Simulation summary

r2SCAN+SOC predicts that Co3Pt (space group I4/mmm, no. 139) has a mean density of states in a window of roughly ±0.2 eV centred on EF of 0.916 states/eV per atom, a largest atomic spin magnetic moment of 1.992 μB and a magnitude of the largest atomic orbital magnetic moment of 0.072 μB.